Computed values

crystal & case & method & remark & result \\
\hline
low-k organosilicate glass (SiCOH) with a 1:1 CH3:Si ratio (Si$_{22}$C$_{22}$O$_{33}$H$_{66}$ supercell) & one HCl molecule, at the bottleneck of one simulation cell, centered 1.66 Å from the nearest atom of the unperturbed glass, shortest guest–host contact H···H 1.85 Å & transition-state theory on r2SCAN+rVV10 & not checked against measurements; the glass is a bond-switching model; a lower path may be missing; uncertain by an order of magnitude or more; a real film may be far more permeable & log10 of that cell's dilute-gas permeability in mol/(m s Pa) at 200 °C -15.0; log10 of that cell's dilute-gas permeability in mol/(m s Pa) at 400 °C -14.6 \\
hydrogenated amorphous silicon carbide (SiC:H) with 42% H (modelled as Si40C44H60) & one NH3 molecule & transition-state theory on r2SCAN on r2SCAN+rVV10 geometries & not checked against measurements; the glass is a bond-switching model; uncertain by an order of magnitude or more; a real film may be far more permeable; in some cells a lower path may be missing & dilute-gas permeability at 25 °C (log10 of the value in mol/(m s Pa), median of 5 cells) -43.3; dilute-gas permeability at 200 °C (log10 of the value in mol/(m s Pa), median of 5 cells) -33.2; dilute-gas permeability at 400 °C (log10 of the value in mol/(m s Pa), median of 5 cells) -28.1 \\